{"formula": "ligand-transfer intermediate in the gas-phase reaction ScCl₃ + In(CH₃)₃ → Sc(CH₃)Cl₂ + In(CH₃)₂Cl", "case": "singlet, with both the old and the new bonds", "xc": "ωB97X-D3(BJ)", "separation of the indium and chlorine atoms between which the reaction forms a bond [angstrom]": 2.63, "Mayer bond order of the new In–Cl bond made by the reaction": 0.31}